Formula & Symmetry & Case & observed & Method & Result \\
\hline
Cu$_3$TaSe$_2$S$_2$ & Cmm2 & - & - & HSE06+D3 & computed band-gap energy 2.6 eV \\
CuAlGeS4 & I-4 & - & CuAlGeS4 (tetragonal): density 3.4 g/cm³ (calculated from lattice parameters, X-ray) & r²SCAN+rVV10 & theoretical density 3.45 g/cm3; E$_{hull}$ (compound itself excluded from the hull) -5 meV atom⁻¹; cohesive energy 4.19 eV/atom \\
CdInPS & R3m & donors: 5, acceptors: 5, bias: 0.3 & - & HSE06 with spin-orbit coupling, on the junction's k-mesh & computed bandgap of the junction crystal including SOC 1.54 eV \\
Y$_3$Cu$_{11}$(1 2 3) surface & Immm & - & - & r²SCAN & work function 3.8 eV \\
delafossite LaCuO$_2$ & - & - & - & derived from HSE06, and from the study of self-trapping (r²SCAN, with the carrier's self-interaction removed), with any spin-orbit correction & computed energy gap, corrected for any spin-orbit coupling, minus the depth of the self-trapped hole (STH) state measured from the VBM 2.82 eV \\
LiPd2Ag & I4/mmm & (114) surface & - & r²SCAN & surface energy per unit area 1.1 J/m2 \\
CaO$_3$(0 1 0) surface & Aea2 & - & - & r²SCAN & surface energy per unit area 0.7 J/m2 \\
Ag$_{15}$CuCd$_8$Si$_8$S$_{32}$ & P1 & - & - & r²SCANh & ΔE$_f$ -0.6 eV/atom \\
Li$_2$Pt$_5$Si$_3$(1 3 1) surface & Cmc2$_1$ & - & - & r²SCAN & surface energy per unit area 1.3 J/m2 \\
inverse perovskite Ba$_3$GeO & Pnma & - & - & r²SCAN+rVV10 & ΔE$_f$ -1.6 eV/atom \\
ordered GaSe$_{0.75}$S$_{0.25}$ & P6$_3$mc & - & - & HSE06+D3 & net magnetic moment μ 0.0 μB/atom \\
SnWO$_4$ (tin tungstate) & Pnna & - & band gap 1.7 eV (α (orthorhombic), indirect, approximate); SnWO4 (β, P213): optical gap 2.91 eV (powder, microcubes) & HSE & computed E$_g$^dir 2.15 eV; computed band-gap energy (incl. SOC) 2.05 eV \\